Calculated properties

GGA-PBE run on Zr3NbO8 (Pmmm, #47) (remark: doubtful) finished: density of states within about 0.4 eV of the Fermi energy = 0.329 states/eV per atom
PBE+D3(BJ) run on GaInBAs3 (P63mc) finished: density of states within about 0.4 eV of the Fermi energy = 0.401 states/eV per atom
AM05 run on Ni5Co4Fe2Mn (Pmmm, #47), under 12 GPa pressure finished: density of states within about 0.4 eV of the Fermi energy = 1.083 states/eV per atom, spin polarization near E_F = -6.54 %, maximum local spin moment = 2.611 μ_B
DFT-LDA run on TaTi2HfSi8 (Pm, #6), under 8 GPa pressure finished: density of states within about 0.4 eV of the Fermi energy = 0.352 states/eV per atom
GGA-PBEsol run on CrMo3N4 (P-6m2, #187), 6% unlike-species pairs, P3m1 ordering finished: density of states within about 0.4 eV of the Fermi energy = 0.565 states/eV per atom, energy relative to the P-3m1 ordering = 1.253 meV per atom
GGA-PBEsol run on Cd3MnO4 (Pm-3m), -4.5% uniaxial strain along [001], other dimensions held finished: density of states within about 0.4 eV of the Fermi energy = 0.066 states/eV per atom, maximum local spin moment = 4.369 μ_B, E(ε) − E(0) = 20.90 meV per atom, longitudinal stress in uniaxial tension (+) or compression (−) = -12.74 GPa
GGA-PBE run on NbTa2CN2 (Cm, #8), 44% unlike-species pairs, Cm ordering finished: density of states within about 0.4 eV of the Fermi energy = 0.226 states/eV per atom, energy relative to the Pm ordering = -5.709 meV per atom
GGA-PBE run on Ga2B4N5As (Cm, #8) (remark: doubtful) finished: density of states within about 0.4 eV of the Fermi energy = 0.106 states/eV per atom
GGA-PBE run on ordered Ta0.5Nb0.5N (P-6, #174), at the lattice parameters of TaVN2 finished: density of states within about 0.4 eV of the Fermi energy = 0.118 states/eV per atom
MS2 run on Sn5Li13 (P-3m1, #164), [1-100] axis strained uniaxially by +1.6% finished: density of states within about 0.4 eV of the Fermi energy = 0.186 states/eV per atom
GGA-PBEsol run on W5Ge3 (I4/mcm, #140) finished: density of states within about 0.4 eV of the Fermi energy = 0.598 states/eV per atom
GGA-PBE run on AgMgN (Pnma, #62), [100] axis strained uniaxially by -1.6% finished: density of states within about 0.4 eV of the Fermi energy = 0.156 states/eV per atom
r²SCAN run on TaTiSi4 (Pmma, #51) finished: density of states within about 0.4 eV of the Fermi energy = 0.329 states/eV per atom
revTPSS run on In5Ag7 (Imm2, #44), [100] axis strained uniaxially by +1.6% finished: density of states within about 0.4 eV of the Fermi energy = 0.257 states/eV per atom
GGA-PBE run on VPt6Si6 (P6/mmm), at 10 GPa finished: density of states within about 0.4 eV of the Fermi energy = 0.455 states/eV per atom, spin polarization near E_F = 13.28 %, maximum local spin moment = 2.036 μ_B
MS2 run on Be5Fe2Al4 (C2/m), -3.6% biaxial strain in the (001) plane finished: density of states within about 0.4 eV of the Fermi energy = 0.361 states/eV per atom